## Ca16Y24ZnGe23 (Amm2)
r²SCAN results
cell volume per atom: 25.9 Å^3/atom

## Sc4Hf9S24 (C2/m), (111) surface
r2SCAN+rVV10 results
surface energy γ: 0.58 J m-2

## strontium zinc tin nitride (Sr2ZnSnN2) (P4mm), (110) slab
r²SCAN results
r²SCAN adsorption energy E_ads of molecularly adsorbed NH3: -0.56 eV

## RbHfZr4O2N4 (P-6m2)
r²SCAN results
net magnetic moment μ: 0.00 μB per atom

## FeNiGa intermetallic (F-43m)
r²SCAN results
shear modulus G: 47 GPa
Young's modulus of elasticity: 127 GPa

## molybdenum telluride (Mo2Te3) (C2/m)
r2SCAN+rVV10 results
remark: the magnetic order is undecided
net magnetic moment μ: 0.02 μB per atom

## (111)-oriented MgSi2O5 surface (Cmme)
r²SCAN results
surface energy γ: 0.79 J m-2

## potassium iron molybdenum oxide (KFeMo2O8) (P-3m1), element: Li
r2SCAN+U results
average binding energy per Li atom in the voids: 2.72 eV
average Li insertion potential vs. Li metal: 2.72 V
volumetric strain ΔV/V_0 due to filling with Li: -6.2 %
energy above competing phases after full Li insertion: 34 meV/atom

## chromium zirconium vanadium oxide (CrZr2V2O12) (Pbcn)
HSE06 results
theoretical band gap: 3.46 eV

## In2VO4(AsO4) (Pmma)
HSE06 results
theoretical band gap: 4.10 eV

## Pd4In3Al intermetallic (R3)
r²SCAN results
cell volume per atom: 17.1 Å^3/atom

## titanium tin oxide (TiSn3O8) (Cmmm)
HSE06 results
theoretical E_g^dir: 3.91 eV
theoretical band gap in the presence of spin-orbit coupling: 3.71 eV

## K3V2AsO8 (P1)
r²SCAN results
shear modulus G: 20 GPa
Young's modulus of elasticity: 48 GPa

## KSr7Al4Nb4O24 (P-43m)
r²SCAN results
formation enthalpy: -3.18 eV atom⁻¹

## uranium platinum silicide (UPt2Si2) (P4/nmm)
r²SCAN results
formation enthalpy: -0.97 eV atom⁻¹

## CrB-type ThIr
r²SCAN results
D_calc: 15.02 g/cm^3
energy relative to competing phases: -181 meV/atom
atomization energy per atom: 7.62 eV atom⁻¹
DOS at the Fermi level: 0.59 per eV per atom